HfZnLaAs$_3$ in #11 | r²SCAN | mean separation ⟨d⟩ between zinc and its 6 closest neighbors: 2.597 Å
Ba3Mg3Pd3ZnCd2 in Cm | r²SCAN | mean separation ⟨d⟩ between zinc and its 6 closest neighbors: 2.771 Å | mean separation ⟨d⟩ between cadmium and its 6 closest neighbors: 2.879 Å